Computed values

amorphous HfO2 between Ru(0001) electrodes, mean line of the regular Ru atoms inside the electrode in a stack
functional: LAK ΔSCF on r²SCAN geometries
remark: one small model of the interface; the stack has a lower, rebuilt form
Ru 3d binding energy relative to gas-phase RuO4 (solid referenced to the Fermi level, gas to the vacuum level): -15.24 eV

Ru(0001)–amorphous SiO2–Ru(0001) junction with O added at an areal density of 1.1 nm⁻², mean line of the regular Ru atoms inside the electrode in a stack
functional: r²SCAN ΔSCF
remark: one small model of the interface
Ru 3d binding energy relative to gas-phase RuO4 (solid referenced to the Fermi level, gas to the vacuum level): -15.12 eV